compound, space group, case, method, remark, result
tetragonal TiWO4, No. 119, -, DFT-r2SCAN, -, density of states within about 0.2 eV of the Fermi energy 0.292 states/eV per atom
trigonal VNbC, No. 156, "(11-20) face, 6.0 Å thin film", DFT-PBEsol, -, density of states within about 0.2 eV of the Fermi energy 0.960 states/eV per atom
1T-CrTe2, -, "two-dimensional (2D) nanosheet, 2 layers thick", DFT-PBEsol, -, density of states within about 0.2 eV of the Fermi energy 0.638 states/eV per atom; spin polarization near E_F 48.94 %; max. atomic spin moment m_s 2.619 Bohr magnetons
AuZn, P63/mmc, "(10-10) surface, 3.4 Å film", DFT-PBEsol, -, density of states within about 0.2 eV of the Fermi energy 0.368 states/eV per atom
tetragonal CrMo2, No. 139, "(110) face, 6.5 Å thin film", rVV10, doubtful, density of states within about 0.2 eV of the Fermi energy 1.103 states/eV per atom
TaVRu2, P4/mmm, "(110) surface, 8.3 Å film", DFT-PBE, -, density of states within about 0.2 eV of the Fermi energy 1.096 states/eV per atom
orthorhombic VTi2C3, No. 71, "(001) face, 4.5 Å thin film", DFT-PBEsol, -, density of states within about 0.2 eV of the Fermi energy 0.542 states/eV per atom
MnSr2O4, -, "(001) slab, thickness ≈ 12 Å, Pb substituted for the outermost Sr", DFT-PBE, -, density of states within about 0.2 eV of the Fermi energy 0.112 states/eV per atom; spin polarization near E_F 98.47 %; max. atomic spin moment m_s 2.648 Bohr magnetons